rhombohedral perovskite AlBiO3 / hybrid DFT (HSE06) / net magnetization 0.00 μB per atom
tetragonal Pd9Mn7 (I4/mmm, tetragonal) / Meep, on r2SCAN / 248 nm extinction ratio as a wire-grid polarizer 19.9 dB / WGP transmittance at 248 nm 45 %
Sc4TeS2 (R-3m) / r2SCAN+rVV10 / modulus of elasticity in shear 45 GPa / Young's modulus 114 GPa
trigonal Ti3Hf2N4 (P-3m1, trigonal), (10-13) surface plane / DFT (r2SCAN) / γ_surf 1.67 J m-2